| compound | space group | case | theory | remark | result |
|---|---|---|---|---|---|
| wadsleyite (Mg₂SiO₄) | - | +1% uniaxial strain along [001] | PBEsol | - | ΔE vs. the undeformed cell 0.557 meV per atom; uniaxial normal stress (compression negative) 2.073 GPa |
| PbS₂O₅ | P2₁/c | +3% biaxial strain in the (001) plane | TPSS | doubtful | me* 1.56 m₀ |
| 2H-WTe₂ | - | -1.5% biaxial strain in the (0001) plane | rev-vdW-DF2 | - | ΔE vs. the undeformed cell 6.158 meV per atom; mean in-plane normal stress in the tension-positive convention -2.409 GPa |
| MnSnO₂Br₂ | Pmm2 | - | vdW-DF-cx | - | heat of formation -1.3 eV/atom |
| Ga₂AlSbAs₂ | Imm2 | - | PET-OMat-S (machine-learned potential) | without LO-TO splitting | highest Γ-point phonon frequency 343 cm-1 |
| Hf₄AuAgAl₆ | C2/m | +2% biaxial strain in the (001) plane | PBEsol | doubtful: the average over energy may be far from the value at the Fermi level itself, and can even change the other way | density of electronic states g(E) within roughly 0.4 eV on either side of the Fermi level 0.661 states/eV per atom |
| Cu2CoSnS4 | Fmm2 | +1% uniaxial strain along [010] | PBEsol | - | maximum local spin moment 1.820 μ_B; ΔE vs. the undeformed cell 0.436 meV per atom; uniaxial normal stress (compression negative) 0.863 GPa |
| AlInO3 | R-3c | - | r2SCAN | - | theoretical smallest valence-to-conduction band gap at the same k-point 2.581 eV |